Simulation summary

BaMnF6 in Fm-3m | hybrid DFT (HSE06) | theoretical least direct gap 5.81 eV
potassium metasilicate (K2SiO3) in P2_1/c | hybrid DFT (HSE06) | theoretical least direct gap 5.55 eV | theoretical band gap with spin-orbit coupling 5.55 eV